According to r2SCAN+rVV10 shifted to the HSE06 gap, SrAcAsSe in R3m, No. 160 has a refractive index at 589 nm (across c) of 3.19 and a refractive index at 589 nm (along c) of 3.21.